Within transition-state theory on rev-vdW-DF2//r²SCAN+rVV10, Mo(CO)6 adsorbed on NH/TiN(111) (1 ML, adsorbed at the next-layer N sites) (A = 0.93 nm², P = 10 Pa) (remark: not checked against measurements) is found to have a lg θeq for molecular adsorption at 250 °C, with no reactions considered of -9.6.

SeF2⁺ formation from gas-phase SeOF2 (e⁻ + SeOF2 → SeF2⁺ + O + 2e⁻) was studied in CCSD(T)//ωB97X-D3(BJ) (remark: not checked against measurements), where its minimum energy thermochemically required for the reaction at 0 K equals 14.41 eV.

Within ωB97M-V//r²SCAN+rVV10, the reaction [C2H3O2]* + Ru(EtCp)(NC4H4) → EtCp* + [C2H3O2]Ru(NC4H4) (Ru(EtCp)(NC4H4) = (ethylcyclopentadienyl)(pyrrolyl)ruthenium) at a full inhibitor layer of acetic acid (bound by AcOH + OH* → C2H3O2* + H2O; 3.4 per nm²) on non-crystalline SiO2 with 4.1 surface OH groups per square nanometer (1.45 nm² of surface per supercell) (remark: not checked against measurements; one patch of a glass that a learned potential made; the slab has a lower form) is found to have a reaction energy from the separated reactants to the separated products of 2.78 eV.

Within r²SCAN-D4//ωB97X-D3(BJ), the gas-phase dissociative ionization e⁻ + Mo(OEt) → Mo⁺ + OEt + 2 e⁻ (remark: not checked against measurements; a structure keeps a stray imaginary mode) is found to have a minimum energy thermochemically required for the reaction at 0 K of 10.38 eV.